HSE06+D3(BJ) gives Si_Ga in In5GaSe3S3 (#156) (1 out of 4) a theoretical ε(lowest unoccupied) − ε(highest occupied) of 0.000 eV.